When CH2N(CH2)CH2CH2N(ads) → CH2N(CH)CH2CH2N(ads) + H(ads) on CoSi2(110) with mixed Co/Si termination is calculated with optB88-vdW//rev-vdW-DF2 (remark: the same calculation in rev-vdW-DF2 missed its lab check), the forward activation barrier from the adsorbed reactant is 0.73 eV.
When Ir(CH2CHCH2)3(a) → Ir(CH2CHCH2)2(CH2CHCH)(a) + H(a) on the Ir(211) surface with a preadsorbed hydrogen density of 5.5 atoms/nm² (1.82 nm² cell) is calculated with r²SCAN+rVV10//rev-vdW-DF2 (remark: the same calculation in rev-vdW-DF2 missed its lab check on clean surfaces' barriers; the barrier may be too high, as the path starts above the reactants' lowest state), the forward activation barrier from the adsorbed reactant is 0.71 eV and the ΔE_a,app (covered − clean), with gas-phase reference states is 2.41 eV.
We ran RPBE//rev-vdW-DF2 on the step CH3CH2OH* → CH2CH2OH* + H* on hfac-precovered Rh(111) (1.3 hfac/nm²) (1.57 nm² cell, hfac: hexafluoroacetylacetonate) and found that its forward activation barrier from the adsorbed reactant is 0.89 eV and its activation barrier for the back reaction starting from separately adsorbed products is 0.59 eV.
When the reaction SiH4* → SiH3* + H* on Si-terminated tetragonal WSi2(112) precovered with 4.8 CH3 per nm² (1.24 nm² cell) is calculated with RPBE//rev-vdW-DF2 (remark: the saddle is mainly another motion than the bond's breaking; the reactant is unbound in this method, so this means little), the forward activation barrier from the adsorbed reactant is 1.35 eV.
When the reaction Hf(CH3O)(MeCp)(CH3)* → Hf(CH3O)(MeCp)* + CH3* on Si-terminated HfSi(210) (axes b < c < a) is calculated with rev-vdW-DF2 (remark: this method missed its lab check), the forward activation barrier from the adsorbed reactant is 0.90 eV.
When the reaction Ru(EtCp)2* → Ru(cyclo[C(CH2CH2)CHCHCHCH])(EtCp)* + H* on Al/Ru-terminated RuAl(110) is calculated with rev-vdW-DF2 (remark: this method missed its lab check), the forward activation barrier from the adsorbed reactant is 0.70 eV and the E_TS − E(gas-phase reactant) is -0.60 eV.
When the reaction NiCp2* → Ni(Cp)* + (Cp)* on Ni/Si-terminated NiSi(111) precovered with 3.9 I per nm² (1.54 nm² cell) is calculated with optB88-vdW//rev-vdW-DF2 (remark: the same calculation in rev-vdW-DF2 missed its lab check on clean surfaces' barriers; the layer rearranges into a higher form than its reference, and a lower one may exist; DFT didn't follow the whole path), the forward activation barrier from the adsorbed reactant is 1.17 eV.
We ran r²SCAN+rVV10//rev-vdW-DF2 on the reaction Ru(tmm)(CO)3* → Ru(CO)3* + tmm* on Ru(0001) precovered with 7.5 CO per nm² (1.59 nm² cell, tmm: trimethylenemethane) (remark: the same calculation in rev-vdW-DF2 missed its lab check on clean surfaces' barriers; a lower path may have been missed; only an estimate, as no saddle converged) and found that its forward activation barrier from the adsorbed reactant is 1.00 eV and its E_TS − E(gas-phase reactant) is -2.21 eV.
When loss of H from H2O* giving OH* + H* on Si-terminated MnP-type RhSi(011), axes b < a < c, pre-dosed with 12.6 Si per nm² (1.58 nm² cell) is calculated with optB88-vdW//rev-vdW-DF2 (remark: the same calculation in rev-vdW-DF2 missed its lab check on clean surfaces' barriers; the surface itself rearranges; the layer rearranges into a higher form than its reference, and a lower one may exist; the search may have missed a lower arrangement of the layer), the forward activation barrier from the adsorbed reactant is 0.18 eV, the activation barrier for the back reaction starting from separately adsorbed products is 1.30 eV, the E_TS − E(gas-phase reactant) is -0.27 eV and the ΔE_a,app (covered − clean), with gas-phase reference states is 0.03 eV.
When detachment of acac from BH2 in BH2OC(CH3)(CHC(CH3)(O))* on Mo(321), with both fragments remaining adsorbed (acac: acetylacetonate) is calculated with rev-vdW-DF2 (remark: this method missed its lab check; a lower, chelated state may have been missed), the forward activation barrier from the adsorbed reactant is 0.45 eV.
We ran r²SCAN+rVV10//rev-vdW-DF2 on HCN* → CH* + N* on Al-precovered Al/Co-terminated CoAl(110) (14.3 Al/nm²) (0.91 nm² cell) (remark: the same calculation in rev-vdW-DF2 missed its lab check on clean surfaces' barriers; the slab's lower magnetic state isn't used) and found that its forward activation barrier from the adsorbed reactant is 0.82 eV, its E_TS − E(gas-phase reactant) is -0.84 eV and its ΔE_a,app (covered − clean), with gas-phase reference states is 0.07 eV.
When the reaction H2* → 2 H* on Al-terminated D023-ZrAl3(110) is calculated with optB88-vdW//rev-vdW-DF2 (remark: the same calculation in rev-vdW-DF2 missed its lab check; DFT didn't follow the whole path), the forward activation barrier from the adsorbed reactant is 0.59 eV and the E_TS − E(gas-phase reactant) is 0.52 eV.
When the reaction CH2CHCHCCH2* → CH2CCHCCH2* + H* on Al/Cu-terminated η2-CuAl(001) (axes b < c < a) is calculated with r²SCAN+rVV10//rev-vdW-DF2 (remark: the same calculation in rev-vdW-DF2 missed its lab check), the forward activation barrier from the adsorbed reactant is 1.51 eV and the E_TS − E(gas-phase reactant) is -1.11 eV.
When CH3CH2CH2CH3* → CH3CH2CH2CH2* + H* on the Al-terminated Ni2Al3(10-11) surface is calculated with rev-vdW-DF2 (remark: this method missed its lab check), the forward activation barrier from the adsorbed reactant is 1.16 eV and the E_TS − E(gas-phase reactant) is 0.77 eV.
We ran rev-vdW-DF2 on the reaction Pt(PF3)* → Pt* + PF3* on Si-terminated PtSi(011) (axes b < a < c) precovered with 12.7 Pt per nm² (1.58 nm² cell) (remark: this method missed its lab check on clean surfaces' barriers; the surface itself rearranges; the layer rearranges into a lower form than its reference; an adsorbed state may be short-lived; the layer has a lower arrangement that the search missed; the barrier may be far too high, as the path may not begin at the reactant's lowest pose; counts from the reactant's rearranged layer; the top may be too high, as its layer is in a higher form than the reactant's; the layer is metastable; only an estimate, as no saddle converged) and found that its forward activation barrier from the adsorbed reactant is 0.63 eV.
We ran r²SCAN+rVV10//rev-vdW-DF2 on bromine loss from adsorbed SiBr3CH3 (SiBr3CH3* → SiBr2CH3* + Br*) on the Si/Ti-terminated C54-TiSi2(131) slab with bulk axes a < b < c (remark: the same calculation in rev-vdW-DF2 missed its lab check) and found that its forward activation barrier from the adsorbed reactant is 0.15 eV and its E_TS − E(gas-phase reactant) is -1.03 eV.
We ran optB88-vdW//rev-vdW-DF2 on the elementary step *CH3OH → *CH3O + *H on tetragonal-phase MoSi2(110) with mixed Mo/Si termination (remark: the same calculation in rev-vdW-DF2 missed its lab check) and found that its forward activation barrier from the adsorbed reactant is 0.96 eV and its E_TS − E(gas-phase reactant) is 0.06 eV.
We ran r²SCAN+rVV10//rev-vdW-DF2 on CH4* → CH3* + H* on Co/Si-terminated CoSi(100) with 6.8 CH3/nm² preadsorbed (1.17 nm² cell) (remark: the same calculation in rev-vdW-DF2 missed its lab check on clean surfaces' barriers; the slab's lower magnetic state isn't used) and found that its forward activation barrier from the adsorbed reactant is 1.05 eV, its E_TS − E(gas-phase reactant) is 0.85 eV and its ΔE_a,app (covered − clean), with gas-phase reference states is 0.47 eV.
When cleavage of AlCl3* into AlCl2* and Cl* on NiAl(110) with Al/Ni termination and 3.0 preadsorbed EtCp per nm² (1.64 nm² cell) is calculated with RPBE//rev-vdW-DF2, the forward activation barrier from the adsorbed reactant is 0.37 eV.
When the splitting of cyclo[CH2CH2CH2CHCH2CH2CHCH] into cycloocta-1,5-diene and atomic hydrogen on platinum (111) (all species adsorbed) (cod: 1,5-cyclooctadiene) is calculated with RPBE//rev-vdW-DF2, the forward activation barrier from the adsorbed reactant is 0.93 eV.
When the reaction Al(CH3)2Cl* → Al(CH3)Cl* + CH3* on Al/Sc-terminated Al3Sc(111) precovered with 2.5 Me-amd per nm² (2.03 nm² cell, Me-amd: N,N'-dimethylacetamidinate) is calculated with RPBE//rev-vdW-DF2 (remark: the layer rearranges into a higher form than its reference, and a lower one may exist; the reactant is unbound in this method, so this means little), the forward activation barrier from the adsorbed reactant is 1.02 eV.
When the reaction CH4* → CH3* + H* on Al-terminated γ-TiAl(110) precovered with 4.4 Al(CH3) per nm² (1.37 nm² cell) is calculated with optB88-vdW//rev-vdW-DF2 (remark: the same calculation in rev-vdW-DF2 missed its lab check on clean surfaces' barriers), the forward activation barrier from the adsorbed reactant is 1.85 eV, the activation barrier for the back reaction starting from separately adsorbed products is 1.26 eV, the E_TS − E(gas-phase reactant) is 1.63 eV and the ΔE_a,app (covered − clean), with gas-phase reference states is 0.22 eV.